Compound & Space group & System & Method & Remark & Result \\
\hline
the reaction SiCl3OCH3* → CH3O* + SiCl3* on Si-terminated NbSi2(10-12) & - & - & optB88-vdW//rev-vdW-DF2 & not checked against measurements & ΔrE for separately adsorbed species -0.76 eV \\
gaseous WFCl2 & - & name: dichlorofluorotungsten & ωB97X-D3(BJ) & - & Hirshfeld atomic charge of W 0.51 e; Hirshfeld atomic charge of F -0.21 e; Hirshfeld partial charge on each chlorine atom -0.15 e; Hirshfeld spin population ρ_spin(W) 2.67; Hirshfeld spin population ρ_spin(F) 0.09; Hirshfeld spin population on each Cl atom 0.12 \\
GaInZnO4 & R3m & Be-for-Ga substitution (Be(Ga)) & DFT-r2SCAN & - & Bader charge on Be for defect charge state q = +1 1.77 e; Bader charge on Be for defect charge state q = -1 1.77 e \\
TiN & Fm-3m & H migration by the interstitial mechanism & r²SCAN+rVV10 on rescaled r²SCAN geometries & not checked against measurements & migration barrier for 3D diffusion without ZPE correction 0.44 eV; 3D diffusion barrier with r2SCAN zero-point correction 0.40 eV \\
amorphous In-Ga-Zn oxide (In:Ga:Zn = 1:3:6) & - & Zn atom (bonded to 4 O; 2.79 Å from the defect) at interstitial H (charge -1; as a hydroxyl; nearest metals Zn at 2.5 Å, Zn at 2.5 Å, Zn at 2.6 Å, Zn at 2.8 Å and Zn at 3.0 Å) & LAK on r²SCAN geometries & such values missed their lab check; a learned potential made the glass; it may ionize in a larger cell; metals trap two of the electrons, and in HSE06 such forms are almost never as stable as charge +1 & nuclear quadrupole coupling constant C_Q of ⁶⁷Zn 34.3 MHz \\
amorphous Si3N4 with 4.3 NH2 and 4.3 NH per nm² & - & reaction [C2H3O2]* + Hf(MeCp)2Me2 → Me* + [C2H3O2]Hf(MeCp)2Me (Hf(MeCp)2Me2 = dimethylbis(methylcyclopentadienyl)hafnium) at a full inhibitor layer of acetic acid (bound by AcOH + NH2* → C2H3O2* + NH3; 4.3 per nm²), 1.16 nm² cell, gas at 10 Pa & transition-state theory on rev-vdW-DF2//r²SCAN+rVV10 & not checked against measurements; an unconfirmed saddle; its edge-sharing tetrahedra may be unusually reactive; one patch of a glass that a learned potential made; the slab has a lower form; with estimated vibrations & base-10 logarithm of the per-site net rate in s⁻¹ at 150 °C, assuming no competing reactions -23.8; base-10 logarithm of the per-site net rate in s⁻¹ at 250 °C, assuming no competing reactions -19.9; base-10 logarithm of the per-site net rate in s⁻¹ at 350 °C, assuming no competing reactions -17.2 \\
the reaction CHCHCHCHCCHO* → CCHCHCHCCHO* + H* on Ir(211) & - & - & optB88-vdW//rev-vdW-DF2 & not checked against measurements & ΔrE for separately adsorbed species 0.21 eV \\
c-In2O3 & - & N-for-O substitution (N(O)), charge +3, 2 unpaired electrons, N relaxed off the site & DFT-PBEsol & rough, as an atom is too loosely held to be harmonic & k_stretch(N–O) for the O closest to N among those adjacent to it or to its initial site 48.2 eV/Å²; k_stretch(N–In) for the In closest to N among those adjacent to it or to its initial site 4.2 eV/Å²; N–In stretching force constant for the 2nd nearest In atom among the neighbors of N and of its initial site 0.2 eV/Å²; radial force constant for the 3rd shortest N–In contact (counting In atoms neighbouring N or its unrelaxed site) 0.1 eV/Å²; stretching constant k(N–In) for the 4th nearest In among atoms neighboring N or its starting site 0.0 eV/Å² \\
alpha-Al2O3 & - & Hf-for-Al substitution (Hf(Al)), charge 0, spin 1/2, about C3 symmetry, nucleus: Al with 6 O at 1.84 to 1.97 Å, 3.62 Å from the atom with the most spin, mean of 3 alike & DFT-HSE06 & the isotropic part lacks core polarization & ²⁷Al isotropic hyperfine coupling constant 2.65 MHz; axial hyperfine coupling constant b of ²⁷Al with A∥ = a + 2b 0.30 MHz \\
CH3C(O)NC* + O* → CH2C(O)NC* + OH* on Ni(111) & - & - & optB88-vdW//rev-vdW-DF2 & the same calculation in rev-vdW-DF2 missed its lab check & energy barrier measured from the isolated adsorbed reactants 1.26 eV \\
a 5-layer stack of BN in Ab Bc Ca Bc Ca stacking & - & sites lettered from the bottom, anions in capitals & rev-vdW-DF2 & not checked against measurements & unit-cell parameter frozen at the single-layer value 2.509 Å; interlayer binding energy per interface 21.32 meV Å⁻²; change in electrostatic potential from the bottom vacuum to the top vacuum 275.2 mV; 2D polarization Pz (+z upward, normal to the layers) 2.437 pC/m \\
pristine W(100) & - & one impact of a neutral 15 eV He atom, incident along the normal, on a line that passes 0.35 Å from W 1.5 Å below the top and 1.87 Å from W 3.1 Å below the top, slab at 0 K, depths below the host's highest atom, negative above it & r²SCAN molecular dynamics & one trajectory, not a mean & instantaneous depth of the bombarding particle 17.8 fs into the trajectory 0.17 Å; instantaneous depth of the bombarding particle 24.7 fs into the trajectory -1.03 Å; instantaneous depth of the bombarding particle 27.4 fs into the trajectory -1.61 Å; instantaneous depth of the bombarding particle 30 fs into the trajectory -2.20 Å; instantaneous depth of the bombarding particle 35.1 fs into the trajectory -3.37 Å \\